Calculated properties

[PBEsol] InGa2PSb2 (space group Imm2), (010) surface, 6.4 Å film: nearest-neighbor distance averaged over all atoms = 2.565 Å, film thickness (nucleus to nucleus) = 4.976 Å, minimum nearest-neighbour distance = 2.437 Å
[PBE] HfV2Si(1 1 0) surface (space group Fm-3m, No. 225), 4.3 Å thin film (remark: doubtful: it includes the strain energy of another functional's geometry): surface energy per unit area = 1.73 J/m²
[PBEsol] WC-type molybdenum monophosphide(11-20) surface, 6.4 Å thin film: nearest-neighbor distance averaged over all atoms = 2.391 Å, film thickness (nucleus to nucleus) = 5.045 Å, minimum nearest-neighbour distance = 2.358 Å
[PBEsol] Al6NiCo2Ru3(10-10) surface (space group P-3m1, No. 164), 10.7 Å thin film: total magnetic moment per atom = 0.06 μB per atom